First-principles data

[HSE06] SrAlPdGe2 [I-4m2]: density of electronic states g(E) within roughly 0.2 eV on either side of the Fermi level = 0.196 states/eV per atom
[vdW-DF3-opt1] H5NF2 [Imm2]: formation energy per atom = -1.1 eV/atom; vs lab value: H5NF2 (solid, Pmna): formation enthalpy -191.9 kcal/mol (single crystal, 298 K)
[HSEsol] PdCo8 [I4/mmm], (001) in-plane biaxial strain of +2% (remark: doubtful: the cells may be in different spin or electronic states, so their differences needn't come from the stated change): net spin moment = 1.8 μB/atom
[r2SCAN+D3(BJ)] Nb2MoS5Se [Cm]: lowest ω_opt(Γ) (< 0 if imaginary) = 101.5 cm⁻¹
[PBEsol] Zr3InC [Pm-3m]: V/N = 19 Å^3/atom
[PBEsol] Li6SbAs [P4/mmm]: V/N = 16 Å^3/atom
[PBEsol] ScAgSSe [R3m]: V/N = 22 Å^3/atom
[r2SCAN] TeO2 [Fdd2], +3% biaxial strain in the (001) plane: static ε_r = 23; vs lab value: unstrained TeO2 (P41212): static permittivity 23.4 (single crystal, 298 K)